{"formula": "Ba2SrBi2", "sg": "P-3m1", "case": "at 600 K", "xc": "r2SCAN+rVV10", "lattice heat conductivity [W m⁻¹ K⁻¹]": 0.48, "isotopically pure lattice thermal conductivity [W m⁻¹ K⁻¹]": 0.48, "lattice thermal conductivity including grain-boundary scattering (100 nm grains) [W m⁻¹ K⁻¹]": 0.40, "lattice contribution to the thermal diffusivity [mm²/s]": 0.52, "CV [MJ/(m³ K)]": 0.93, "anharmonic phonon line width in % of frequency (heat-capacity-weighted average)": 7.3}
{"formula": "BaCaSi", "sg": "P4/nmm, #129", "case": "evaluated at temperature T = 600 K", "xc": "r2SCAN", "lattice heat conductivity [W m⁻¹ K⁻¹]": 1.1, "isotopically pure lattice thermal conductivity [W m⁻¹ K⁻¹]": 1.1, "lattice thermal conductivity including grain-boundary scattering (100 nm grains) [W m⁻¹ K⁻¹]": 0.96, "lattice contribution to the thermal diffusivity [mm²/s]": 0.92, "CV [MJ/(m³ K)]": 1.21, "anharmonic phonon line width in % of frequency (heat-capacity-weighted average)": 4.5}
{"formula": "Ca2P2S6", "sg": "P21/c, #14", "case": "evaluated at temperature T = 300 K", "xc": "r2SCAN", "lattice thermal conductivity κL in the a direction [W m⁻¹ K⁻¹]": 1.4, "b-axis lattice thermal conductivity [W m⁻¹ K⁻¹]": 1.4, "κph ∥ c [W m⁻¹ K⁻¹]": 1.2}
{"formula": "BaPd(SeO3)2", "sg": "C2/c, #15", "case": "evaluated at temperature T = 300 K", "xc": "r2SCAN", "lattice thermal conductivity κL in the a direction [W m⁻¹ K⁻¹]": 0.89, "b-axis lattice thermal conductivity [W m⁻¹ K⁻¹]": 1.8, "κph ∥ c [W m⁻¹ K⁻¹]": 1.4}